According to r2SCAN+rVV10, a wurtzite Al0.67Sc0.33N (0001) film on a Mo(110) bottom contact and under an Al(111) top contact, electrodes shorted (8 cation planes thick, ordered alloy with zigzag chains of the rarer cation, bcc Mo and fcc Al strained to fit the film, abrupt single-domain model, polarized away from the top interface, planes counted from the interface that the polarization points away from) (remark: not checked against measurements; an electrode reconstructed) has an electronic density of states D(EF) in cation layer 1 of 0.026 per eV per cation, an electronic density of states D(EF) in cation layer 2 of 0.0031 per eV per cation, an electronic density of states D(EF) in cation layer 3 of 0.00045 per eV per cation, an electronic density of states D(EF) in cation layer 4 of 9.9e-05 per eV per cation, an electronic density of states D(EF) in cation layer 5 of 0.00026 per eV per cation and an electronic density of states D(EF) in cation layer 6 of 0.0013 per eV per cation.
At the r2SCAN+rVV10 level, a shorted capacitor of polar (Pca21) Hf0.5Zr0.5O2 (001) between O-ended RuO2(100) electrodes (8 cation planes thick, ordered alloy, rutile RuO2 strained to fit the film, abrupt single-domain model, polarization counted from cubic fluorite, with 1/2 O removed for each outermost cation at its top interface, polarized away from the top interface, planes counted from the interface that the polarization points away from) (remark: not checked against measurements) shows an electronic density of states D(EF) in cation layer 1 of 0.035 per eV per cation, an electronic density of states D(EF) in cation layer 2 of 0.0019 per eV per cation, an electronic density of states D(EF) in cation layer 3 of 0.00014 per eV per cation, an electronic density of states D(EF) in cation layer 4 of 9.5e-06 per eV per cation, an electronic density of states D(EF) in cation layer 5 of 1.1e-05 per eV per cation and an electronic density of states D(EF) in cation layer 6 of 0.00015 per eV per cation.
According to r2SCAN+rVV10, an orthorhombic (Pca2_1) Hf0.5Zr0.5O2(001) ferroelectric capacitor with O-terminated IrO2(100) electrodes at zero bias (8 cation planes thick, ordered alloy, rutile IrO2 strained to fit the film, abrupt single-domain model, polarization counted from cubic fluorite, with 1/2 N added for each outermost cation at its top interface, polarized toward the top interface, planes counted from the interface that the polarization points away from) (remark: not checked against measurements) has an electronic density of states D(EF) in cation layer 1 of 0.056 per eV per cation, an electronic density of states D(EF) in cation layer 2 of 0.0041 per eV per cation, an electronic density of states D(EF) in cation layer 3 of 0.00048 per eV per cation, an electronic density of states D(EF) in cation layer 4 of 3e-05 per eV per cation, an electronic density of states D(EF) in cation layer 5 of 2.2e-05 per eV per cation and an electronic density of states D(EF) in cation layer 6 of 0.00029 per eV per cation.
At the r2SCAN+rVV10 level, a shorted capacitor of wurtzite Al0.67Sc0.33N (0001) between Ru(0001) electrodes (8 cation planes thick, ordered alloy with zigzag chains of the rarer cation, hcp Ru strained to fit the film, abrupt single-domain model, with 2/3 N added for each outermost cation at its top interface, polarized away from the top interface, planes counted from the interface that the polarization points away from) (remark: not checked against measurements) shows an electronic density of states D(EF) in cation layer 1 of 0.025 per eV per cation, an electronic density of states D(EF) in cation layer 2 of 0.0043 per eV per cation, an electronic density of states D(EF) in cation layer 3 of 0.00044 per eV per cation, an electronic density of states D(EF) in cation layer 4 of 0.00019 per eV per cation, an electronic density of states D(EF) in cation layer 5 of 0.00048 per eV per cation and an electronic density of states D(EF) in cation layer 6 of 0.0018 per eV per cation.
According to r2SCAN+rVV10, the IrO2/AlN/IrO2 stack in short circuit ((0001)-oriented wurtzite film, O-terminated (101) electrodes) (8 cation planes thick, rutile IrO2 strained to fit the film, single domain, polarized from bottom to top, with one N vacancy in the outermost layer at the bottom interface, one per 50 Å², neutral cell, planes counted from the interface that the polarization points away from) (remark: not checked against measurements; an electrode reconstructed) has an electronic density of states D(EF) in cation layer 1 of 0.0072 per eV per cation, an electronic density of states D(EF) in cation layer 2 of 0.00042 per eV per cation, an electronic density of states D(EF) in cation layer 3 of 4.5e-05 per eV per cation, an electronic density of states D(EF) in cation layer 4 of 7.7e-06 per eV per cation, an electronic density of states D(EF) in cation layer 5 of 2.1e-05 per eV per cation and an electronic density of states D(EF) in cation layer 6 of 0.00022 per eV per cation.